- tetragonal ordered Hf0.875Zr0.125O2(101) slab (#119), top layer 2 O, then 2 O and 4 Hf, from the bulk band edges: r2SCAN conduction band minimum below the vacuum level 2.47 eV
- Bi5Nb3O15 (Pnc2), (100) surface, ending in half a plane of Bi over 2 O, from the bulk band edges: r2SCAN+rVV10 conduction band minimum below the vacuum level 3.20 eV
- monoclinic BLaO3(001) slab, top layer 2 O, then La, from the bulk band edges: HSE06 conduction band minimum below the vacuum level 0.26 eV
- SrZrF6 (Cmme), (201) surface, ending in 2 F over 2 F and 2 F, from the bulk band edges: HSE06 conduction band minimum below the vacuum level 1.74 eV
- m-O2Zr(001) slab, top layer O, then O and Zr, from the bulk band edges: HSE06 conduction band minimum below the vacuum level 3.01 eV [experimental value: O2Zr (phase not stated): electron affinity 2.5 eV]
- monoclinic AgInMg2Se4(001) slab (#8), top layer Se, then In, from the bulk band edges: r2SCAN+rVV10 conduction band minimum below the vacuum level 4.25 eV
- monoclinic N2SeTe2Y4(010) slab (#12), top layer N2SeTe2Y4, then N2SeTe2Y4, from the bulk band edges: r2SCAN conduction band minimum below the vacuum level 3.20 eV
- orthorhombic O3W(001) slab (#57), top layer a half-occupied layer of O, then WO2, from the bulk band edges: r2SCAN conduction band minimum below the vacuum level 5.98 eV [experimental value: O3W (P21/c): electron affinity 6.4 eV]